Simulation summary

- (100)-oriented K₅H₄F surface [Immm, orthorhombic], 7.8 Å film: HSE06 theoretical direct gap E_g,dir 3.689 eV
- Ta4MoS3Se7 [Cm], P substituting for S (site 3 of 3), 1 in 9: rev-vdW-DF2 D(E) averaged from about 0.4 eV below to about 0.4 eV above E_F 0.543 states/eV per atom
- cesium actinium sulfide CsAcS₂ [R3m, rhombohedral], (112̄0) face, 4.4 Å film: PBEsol γ_surf 0.50 J/m2
- tantalum niobium arsenide TaNb₂As [I4̄, tetragonal], (110) face, 14.5 Å film: optB88-vdW D(E) averaged from about 0.2 eV below to about 0.2 eV above E_F 0.823 states/eV per atom
- Sr-La-In compound SrLa₅In₄ [P4/mmm, tetragonal]: optPBE-vdW D(E) averaged from about 0.2 eV below to about 0.2 eV above E_F 0.974 states/eV per atom
- CaSn₃GeO₉ [C2, monoclinic]: r²SCAN energy relative to the composition-weighted average of CaGe₄O₉ and CaSn₄O₉ in their C2 forms 62.09 meV/atom
- SrMoO₄ (strontium molybdate(VI)) [Cmcm, orthorhombic], (100) face, 11.4 Å film: r²SCAN theoretical direct gap E_g,dir 4.435 eV
- InPS2Se2 [C2], (100) surface, 14.7 Å film: r²SCAN electron affinity χ 4.26 eV
- Ti-Ru compound Ti₅Ru [P6₃/mmc, hexagonal], (101̄0) face, 4.7 Å film: HSE06 (remark: doubtful: it includes the strain energy of another functional's geometry) γ_surf 1.65 J/m2
- Hf-Pd-Zn compound HfPd₄Zn₅ [P4/mmm, tetragonal], (110) face, 4.4 Å film: r²SCAN theoretical E_g 0.00 eV
- Nb6PdGa [Pm-3], In substituting for Ga, 1 in 4: AM05 D(E) averaged from about 0.4 eV below to about 0.4 eV above E_F 1.187 states/eV per atom
- La₄Ge₂As [I4̄2d, tetragonal], Si substituting for As (SiAs), 1 in 4: r²SCAN ΔE_sub 1.80 eV